Simulation summary

HSE06 predicts that phenacite-type Ge₃N₄ has an atomic volume of 12.3 Å3/atom.

r²SCAN gives NiCoAs₂ [#164] (species: H2S) an energy released on H₂S uptake of 0.75 eV per molecule and a first-step gravimetric H₂S capacity of 9.3 %.

r2SCAN+rVV10 predicts that NbHg₇Tl₁₆Te₁₆ [#1] has an atomic volume of 33.3 Å3/atom.

r2SCAN+U gives Mo₁₅LaCa₁₆O₄₈ [#1] an atomic volume of 12.2 Å3/atom.

the study of doping limits (r2SCAN, against HSE06's band edges) predicts that K2BeSe2 [Ibam] has a CBM energy minus n-type Fermi-level pinning energy of 0.85 eV and a p-type doping limit above the VBM of -0.15 eV.

r2SCAN+rVV10 predicts that CsTl3Bi2 [P-62m] has an atomic volume of 36.5 Å3/atom.

r²SCAN predicts that Hf₃Sb [#82] (non-spin-polarized) has an atomic volume of 22.2 Å3/atom.

r²SCAN predicts that the (10-11) surface plane of Rh₃Ca₂Si [#166] has an E_surf of 1.29 J/m2.

HSE06 gives Ti₃Hf₂Pb₅O₁₅ [#25] a calculated energy band gap of 3.32 eV.

HSE06 predicts that Ti8O13 [R-3] has a calculated energy band gap of 0.54 eV.

r2SCAN+rVV10 gives WK₂O₄ [#12] a net spin moment of 0.00 μ_B/atom.

r2SCAN+rVV10 predicts that Pd3Te2 [Cmcm] has a net spin moment of 0.00 μ_B/atom.

r²SCAN predicts that Bi₂DyO₄Br [#123] has an enthalpy of formation of -2.19 eV/atom.

r2SCAN, with faces that a learned potential relaxed and DFT didn't predicts that MgNi₄O₉ [#13] has a formation energy of a 5 nm nanoparticle from MLIP-relaxed slabs (no DFT relaxation) of -0.884 eV/atom.

the study of a magnetic slab (r2SCAN) gives Co₂MnY₂ [#71] an excess magnetic moment of the highest-moment element at the surface relative to the bulk of 0.08 μ_B.

Experimentally, CoP3 (Im-3) has a density of 4.41 g/cm³ (skutterudite, 298 K, X-ray density). r²SCAN gives skutterudite CoP₃ a calculated density of 4.44 g/cm^3, an energy above the convex hull of competing phases of -122 meV/atom and a cohesion energy of 4.23 eV/atom.